compound; space group; case; functional; result
MoTi2Ge6; C222, no. 21; -1% biaxial strain in the (001) plane; TASK; average DOS within approximately ±0.2 eV of the Fermi level 0.290 states/eV per atom
Co5USi3; P4/mmm, no. 123; -; AM05; "average DOS within approximately ±0.2 eV of the Fermi level 1.938 states/eV per atom; spin polarization near the Fermi level -4.20 %; largest local magnetic moment (spin contribution) 0.543 μ_B"
W4GeC2As; P-6m2; -; DFT-HSE06; average DOS within approximately ±0.2 eV of the Fermi level 0.397 states/eV per atom
θ-CuAl2; -; +1.2% biaxial strain in the (100) plane; DFT-HSE06; "average DOS within approximately ±0.2 eV of the Fermi level 0.292 states/eV per atom; strain energy 2.841 meV/atom; mean in-plane stress (negative in compression) 2.326 GPa"
W3Co2Al3; P-62m; +1.2% biaxial strain in the (11-20) plane; SOGGA; "average DOS within approximately ±0.2 eV of the Fermi level 0.665 states/eV per atom; strain energy 3.733 meV/atom; mean in-plane stress (negative in compression) 3.658 GPa"
Au; Fm-3m; -0.75% biaxial strain in the (111) plane; DFT-PBEsol; "average DOS within approximately ±0.2 eV of the Fermi level 0.285 states/eV per atom; mean magnitude of the group velocity on the Fermi surface 13.40 10⁵ m/s; mean in-plane stress (negative in compression) -1.115 GPa"
ZnY3Mg3Si2; P-62m, no. 189; -; DFT-HSE06; average DOS within approximately ±0.2 eV of the Fermi level 0.387 states/eV per atom
Pd2Rh3; R-3m, no. 166; -; DFT-PBEsol; average DOS within approximately ±0.2 eV of the Fermi level 1.472 states/eV per atom